DFT results

1. Cd3Mg2ZnTe6 [P31m]: DFT (LDA) (remark: doubtful: it includes the strain energy of another functional's geometry) E_form -0.50 eV per atom
2. K2NaSb [P63mc]: DFT-PBEsol E_form -0.38 eV per atom
3. WPb2 [P6_222]: DFT-PBEsol (remark: doubtful: it includes the strain energy of another functional's geometry) E_form 1.06 eV per atom
4. TiVO4 [P-42_1m]: DFT-PBEsol E_form -2.75 eV per atom
5. TiRuNb2O8 [C222]: DFT-PBE (remark: doubtful: it includes the strain energy of another functional's geometry) E_form -2.34 eV per atom
6. Pd3PtGeSi3 [Pm]: DFT (r2SCAN) (remark: doubtful: it includes the strain energy of another functional's geometry) E_form -0.53 eV per atom
7. MnCoP [P-62m]: DFT-PBE E_form -0.63 eV per atom
8. antiperovskite rubidium auride oxide [Pm-3m]: MACE-MPA-0 (machine-learned potential) E_form -0.74 eV per atom
9. Cd4Zn2Te5S [P1]: DFT-PBEsol E_form -0.42 eV per atom
10. GaAlAs2 [Pmn2_1]: DFT (r2SCAN) E_form -0.54 eV per atom
11. YAlO3 (yttrium monoaluminate) [R-3c]: DFT-PBEsol E_form -3.41 eV per atom; vs experiment: YAlO3 (perovskite, Pnma): formation enthalpy = -1813.4 kJ/mol (298 K)
12. InGa5P3As3 [P31m]: PET-OMat-S (machine-learned potential) E_form -0.32 eV per atom
13. Nb4C3N [P-6m2]: DFT (r2SCAN) E_form -0.56 eV per atom
14. Cd2Zn2Sn3GeO12 [R3]: MACE-MPA-0 (machine-learned potential) E_form -1.61 eV per atom
15. Zn6Te2S3Se [Pmm2]: DFT (LDA) E_form -0.68 eV per atom
16. Sn2SiGe3 [Cm]: DFT-PBE E_form 0.06 eV per atom